{"formula": "In4Ag4Sr3", "sg": "Immm", "xc": "DFT-r2SCAN", "color coordinate L*": 81, "color coordinate a*": -2, "CIE 1976 b* coordinate": 1, "C* value in CIELAB color space": 2}
{"formula": "AlInAuCa", "sg": "Cmc21", "xc": "DFT-r2SCAN", "color coordinate L*": 79, "color coordinate a*": 3, "CIE 1976 b* coordinate": -6, "C* value in CIELAB color space": 6}
{"formula": "In4RhY", "sg": "Cmcm", "xc": "DFT-r2SCAN", "color coordinate L*": 81, "color coordinate a*": 0.00, "CIE 1976 b* coordinate": 2, "C* value in CIELAB color space": 2}
{"formula": "Pt2YSi2", "sg": "P4/nmm", "xc": "DFT-r2SCAN", "color coordinate L*": 71, "color coordinate a*": 0.00, "CIE 1976 b* coordinate": 6, "C* value in CIELAB color space": 6}